Simulation summary

BEEF-vdW gives Cu substituting for Pb in PbZrO3 (Imma) (1 in 8) (remark: doubtful: it includes the strain energy of another functional's geometry) a substitution energy E_sub of 3.5 eV.

PBEsol gives Mn replacing W in tungsten diarsenide (C2/m, no. 12) (1 out of 12) a substitution energy E_sub of 0.0 eV.

PBEsol predicts that Zr substituting for Sc (site 3 of 3) in Sc3InN4 (Cmmm) (1 in 12) has a substitution energy E_sub of 0.1 eV.

PBEsol gives Au substituting for Pd in CaMgPd2Si2 (P-3m1) (1 in 18) a substitution energy E_sub of 0.5 eV.